DFT (PBEsol) gives theta-Al2O3 (-4.5% (001) biaxial strain) an electron band mass of 0.40 m0. PBE0@PBE gives Hf3SiO8 (P2/m) (at 10 GPa) a calculated band gap of 5.76 eV.